At the DD-RSH-CAM level, Rh incorporated on the Zn sublattice (Rh_Zn) in ordered Mg0.5Zn0.5O [Pmc21] (an ordered alloy) shows a zero-phonon line for electron capture in charge state +1 of 2.87 eV, a lattice reorganization energy λ (e⁻ capture, initial q = +1) of 2.33 eV, a mean phonon energy ħω for electron capture at q = +1 of 54 meV, a lower limit on the Huang–Rhys factor for electron capture by a center of charge +1 of 43.5 and a classical energy barrier to non-radiative electron capture by the defect in charge state +1 of 0.03 eV.

At the HSE06 hybrid DFT level, a Zn interstitial defect (Zn_i) in C [Fd-3m] (remark: a lower state may be missing; not converged with the cell's size; this method missed its lab check on levels) shows a zero-phonon energy for hole capture at a centre of charge -1 of 2.68 eV, an E_rel (h⁺ capture at q = -1) of 0.29 eV, an average vibrational quantum for hole capture by a center of charge -1 of 78 meV, a lower limit of the Huang-Rhys parameter for hole capture at q = -1 of 3.7, a classical barrier height Eb for nonradiative h⁺ capture at q = -1 of 4.96 eV and a vertical emission energy for radiative hole capture by the -1 state of 2.39 eV.

According to DD-RSH-CAM, Ti incorporated on the Zn sublattice (Ti_Zn) in ordered inverse spinel Zn2SnO4 [P4122] (on the 4a site with 6 O neighbours at a mean 2.13 Å) (remark: this method missed its lab check on levels) has a zero-phonon energy for hole capture at a centre of charge +1 of 3.57 eV, an E_rel (h⁺ capture at q = +1) of 1.17 eV, an average vibrational quantum for hole capture by a center of charge +1 of 72 meV, a lower limit of the Huang-Rhys parameter for hole capture at q = +1 of 16.3, a classical barrier height Eb for nonradiative h⁺ capture at q = +1 of 1.23 eV and a vertical emission energy for radiative hole capture by the +1 state of 2.40 eV.

At the HSE06 hybrid DFT level, a Pt interstitial defect (Pt_i) in sphalerite ZnSe (remark: a lower state may be missing; a charge may not be stable; this method missed its lab check on levels) shows a zero-phonon line for electron capture in charge state +1 of 1.86 eV, a lattice reorganization energy λ (e⁻ capture, initial q = +1) of 0.29 eV, a mean phonon energy ħω for electron capture at q = +1 of 27 meV, a lower limit on the Huang–Rhys factor for electron capture by a center of charge +1 of 10.9, a classical energy barrier to non-radiative electron capture by the defect in charge state +1 of 2.15 eV and a luminescence peak if a centre of charge +1 captures an electron radiatively of 1.57 eV.

According to r²SCAN with HSE06 band edges, W incorporated on the Ga sublattice (W_Ga) in ordered Ga0.75Al0.25P [P-43m] (an ordered alloy) has a zero-phonon energy for hole capture at a centre of charge 0 of 1.17 eV, an E_rel (h⁺ capture at q = 0) of 0.08 eV and a PL band width W(300 K) for hole capture by the 0 state of 0.15 eV.

According to r²SCAN with HSE06 band edges, Nb incorporated on the Mg sublattice (Nb_Mg) in ordered Mg0.125Zn0.875Se [F-43m] (an ordered alloy) has a zero-phonon line for electron capture in charge state +2 of 1.85 eV, a lattice reorganization energy λ (e⁻ capture, initial q = +2) of 0.26 eV, a mean phonon energy ħω for electron capture at q = +2 of 25 meV, a lower limit on the Huang–Rhys factor for electron capture by a center of charge +2 of 10.5, a classical energy barrier to non-radiative electron capture by the defect in charge state +2 of 2.38 eV and an emission bandwidth at 300 K for electron capture by a center of charge +2 of 0.29 eV.

At the DD-RSH-CAM level, Pt incorporated on the Cd sublattice (Pt_Cd) in hexagonal CdS shows a zero-phonon line for electron capture in charge state +1 of 1.75 eV, a lattice reorganization energy λ (e⁻ capture, initial q = +1) of 0.40 eV, a mean phonon energy ħω for electron capture at q = +1 of 29 meV, a lower limit on the Huang–Rhys factor for electron capture by a center of charge +1 of 13.8, a classical energy barrier to non-radiative electron capture by the defect in charge state +1 of 1.12 eV and a luminescence peak if a centre of charge +1 captures an electron radiatively of 1.34 eV.

At the r²SCAN with HSE06 band edges level, Re on Ga's site in luzonite Ga3AlAs4 [P-43m] (an ordered alloy) shows a zero-phonon line for electron capture in charge state +1 of 1.20 eV, a lattice reorganization energy λ (e⁻ capture, initial q = +1) of 0.08 eV and an emission bandwidth at 300 K for electron capture by a center of charge +1 of 0.15 eV.

At the HSE06 hybrid DFT level, C incorporated on the S sublattice (C_S) in ordered GeSe0.25S0.75 [P-1] (an ordered alloy, on the 2i site with 3 Ge neighbours at a mean 2.43 Å) (remark: a charge may not be stable) shows a zero-phonon line for electron capture in charge state -1 of 1.19 eV, a lattice reorganization energy λ (e⁻ capture, initial q = -1) of 0.28 eV, a mean phonon energy ħω for electron capture at q = -1 of 32 meV, a lower limit on the Huang–Rhys factor for electron capture by a center of charge -1 of 8.6, a classical energy barrier to non-radiative electron capture by the defect in charge state -1 of 0.77 eV and a luminescence peak if a centre of charge -1 captures an electron radiatively of 0.92 eV.

According to DD-RSH-CAM, Fe incorporated on the Al sublattice (Fe_Al) in ordered In0.25Al0.75As [P-43m] (an ordered alloy) (remark: this method missed its lab check on levels) has a zero-phonon line for electron capture in charge state 0 of 1.60 eV, a lattice reorganization energy λ (e⁻ capture, initial q = 0) of 0.14 eV, a mean phonon energy ħω for electron capture at q = 0 of 35 meV, a lower limit on the Huang–Rhys factor for electron capture by a center of charge 0 of 3.9, a classical energy barrier to non-radiative electron capture by the defect in charge state 0 of 3.92 eV and a luminescence peak if a centre of charge 0 captures an electron radiatively of 1.46 eV.

According to HSE06 hybrid DFT, Fe incorporated on the Zn sublattice (Fe_Zn) in ordered Mg0.5Zn0.5Se [P-4m2] (an ordered alloy) (remark: this method missed its lab check on levels) has a zero-phonon line for electron capture in charge state +1 of 2.35 eV, a lattice reorganization energy λ (e⁻ capture, initial q = +1) of 0.32 eV, a mean phonon energy ħω for electron capture at q = +1 of 30 meV, a lower limit on the Huang–Rhys factor for electron capture by a center of charge +1 of 10.6, a classical energy barrier to non-radiative electron capture by the defect in charge state +1 of 3.19 eV and a luminescence peak if a centre of charge +1 captures an electron radiatively of 2.03 eV.

According to DD-RSH-CAM, Er on Pb's site in tetragonal PbTiO3 (remark: this method missed its lab check on levels) has a zero-phonon energy for hole capture at a centre of charge 0 of 2.91 eV, an E_rel (h⁺ capture at q = 0) of 1.06 eV, an average vibrational quantum for hole capture by a center of charge 0 of 78 meV, a lower limit of the Huang-Rhys parameter for hole capture at q = 0 of 13.7, a classical barrier height Eb for nonradiative h⁺ capture at q = 0 of 0.80 eV and a vertical emission energy for radiative hole capture by the 0 state of 1.85 eV.

According to HSE06 hybrid DFT, interstitial Co in Ge4Se3S [P-1] (an ordered alloy) (remark: a lower state may be missing; a charge may not be stable; this method missed its lab check on levels) has a zero-phonon energy for hole capture at a centre of charge 0 of 1.11 eV, an E_rel (h⁺ capture at q = 0) of 0.52 eV, an average vibrational quantum for hole capture by a center of charge 0 of 14 meV, a lower limit of the Huang-Rhys parameter for hole capture at q = 0 of 38.6, a classical barrier height Eb for nonradiative h⁺ capture at q = 0 of 0.16 eV and a vertical emission energy for radiative hole capture by the 0 state of 0.58 eV.

At the r²SCAN+rVV10 with HSE06 band edges level, Au incorporated on the Mo sublattice (Au_Mo) in 2H-MoSe2 [P63/mmc] shows a zero-phonon energy for hole capture at a centre of charge -1 of 0.73 eV, an E_rel (h⁺ capture at q = -1) of 0.07 eV and a PL band width W(300 K) for hole capture by the -1 state of 0.14 eV.

According to HSE06 hybrid DFT, Re on Al's site in AlSb [F-43m] has a zero-phonon energy for hole capture at a centre of charge -1 of 1.39 eV, an E_rel (h⁺ capture at q = -1) of 0.19 eV, an average vibrational quantum for hole capture by a center of charge -1 of 23 meV, a lower limit of the Huang-Rhys parameter for hole capture at q = -1 of 8.2, a classical barrier height Eb for nonradiative h⁺ capture at q = -1 of 1.87 eV and a vertical emission energy for radiative hole capture by the -1 state of 1.20 eV.

At the r²SCAN with HSE06 band edges level, Ta incorporated on the Si sublattice (Ta_Si) in Si2CN4 [Aea2] (remark: this method missed its lab check on levels) shows a zero-phonon energy for hole capture at a centre of charge 0 of 3.27 eV, an E_rel (h⁺ capture at q = 0) of 0.90 eV, an average vibrational quantum for hole capture by a center of charge 0 of 98 meV, a classical barrier height Eb for nonradiative h⁺ capture at q = 0 of 1.54 eV and a PL band width W(300 K) for hole capture by the 0 state of 0.72 eV.

At the r²SCAN with HSE06 band edges level, Rh incorporated on the Sr sublattice (Rh_Sr) in cubic SrTiO3 [Pm-3m] shows a zero-phonon line for electron capture in charge state +2 of 2.36 eV, a lattice reorganization energy λ (e⁻ capture, initial q = +2) of 0.68 eV, a mean phonon energy ħω for electron capture at q = +2 of 71 meV, a lower limit on the Huang–Rhys factor for electron capture by a center of charge +2 of 9.6, a classical energy barrier to non-radiative electron capture by the defect in charge state +2 of 1.04 eV and an emission bandwidth at 300 K for electron capture by a center of charge +2 of 0.55 eV.

At the r²SCAN+rVV10 with HSE06 band edges level, a Ta interstitial defect (Ta_i) in BiSbTe3 [P2/m] (an ordered alloy) (remark: an unsure finite-size correction; a lower state may be missing; a charge may not be stable; this method missed its lab check on levels) shows a zero-phonon energy for hole capture at a centre of charge +2 of 0.36 eV, an E_rel (h⁺ capture at q = +2) of 0.10 eV and a PL band width W(300 K) for hole capture by the +2 state of 0.17 eV.

At the DD-RSH-CAM level, a Fe interstitial defect (Fe_i) in Pb2ZrTiO6 [R3m] (remark: a lower state may be missing; this method missed its lab check on levels) shows a zero-phonon energy for hole capture at a centre of charge +2 of 2.36 eV, an E_rel (h⁺ capture at q = +2) of 0.89 eV, an average vibrational quantum for hole capture by a center of charge +2 of 64 meV, a lower limit of the Huang-Rhys parameter for hole capture at q = +2 of 13.9, a classical barrier height Eb for nonradiative h⁺ capture at q = +2 of 0.61 eV and a vertical emission energy for radiative hole capture by the +2 state of 1.47 eV.

At the r²SCAN+rVV10 with HSE06 band edges level, Mn incorporated on the Al sublattice (Mn_Al) in ordered AlSb0.5As0.5 [P-4m2] (an ordered alloy) (remark: this method missed its lab check on levels) shows a zero-phonon line for electron capture in charge state 0 of 0.75 eV, a lattice reorganization energy λ (e⁻ capture, initial q = 0) of 0.16 eV, a mean phonon energy ħω for electron capture at q = 0 of 35 meV, a lower limit on the Huang–Rhys factor for electron capture by a center of charge 0 of 4.5, a classical energy barrier to non-radiative electron capture by the defect in charge state 0 of 0.57 eV and an emission bandwidth at 300 K for electron capture by a center of charge 0 of 0.23 eV.

At the HSE06 hybrid DFT level, F incorporated on the O sublattice (F_O) in α-NbO2 (on the 16f site with 3 Nb neighbours at a mean 2.08 Å) (remark: a lower state may be missing; may be too shallow; this method missed its lab check on levels) shows a zero-phonon energy for hole capture at a centre of charge 0 of 1.16 eV, an E_rel (h⁺ capture at q = 0) of 0.52 eV, an average vibrational quantum for hole capture by a center of charge 0 of 76 meV, a lower limit of the Huang-Rhys parameter for hole capture at q = 0 of 6.8, a classical barrier height Eb for nonradiative h⁺ capture at q = 0 of 0.20 eV and a vertical emission energy for radiative hole capture by the 0 state of 0.64 eV.

According to r²SCAN+rVV10 with HSE06 band edges, a Ta interstitial defect (Ta_i) in ordered AlSb0.75As0.25 [P-43m] (an ordered alloy) (remark: a lower state may be missing) has a zero-phonon energy for hole capture at a centre of charge +1 of 0.83 eV, an E_rel (h⁺ capture at q = +1) of 0.10 eV and a PL band width W(300 K) for hole capture by the +1 state of 0.17 eV.

According to r²SCAN with HSE06 band edges, Pt incorporated on the Y sublattice (Pt_Y) in rhombohedral YOF has a zero-phonon energy for hole capture at a centre of charge -3 of 4.49 eV, an E_rel (h⁺ capture at q = -3) of 1.68 eV, an average vibrational quantum for hole capture by a center of charge -3 of 36 meV, a lower limit of the Huang-Rhys parameter for hole capture at q = -3 of 46.1, a classical barrier height Eb for nonradiative h⁺ capture at q = -3 of 1.17 eV and a PL band width W(300 K) for hole capture by the -3 state of 0.75 eV.

At the r²SCAN+rVV10 with HSE06 band edges level, Mo incorporated on the Bi sublattice (Mo_Bi) in rhombohedral Bi2Se3 [R-3m] (remark: a charge may not be stable; this method missed its lab check on levels) shows a zero-phonon line for electron capture in charge state +1 of 0.59 eV, a lattice reorganization energy λ (e⁻ capture, initial q = +1) of 0.19 eV, a mean phonon energy ħω for electron capture at q = +1 of 18 meV, a lower limit on the Huang–Rhys factor for electron capture by a center of charge +1 of 10.4, a classical energy barrier to non-radiative electron capture by the defect in charge state +1 of 0.22 eV and an emission bandwidth at 300 K for electron capture by a center of charge +1 of 0.24 eV.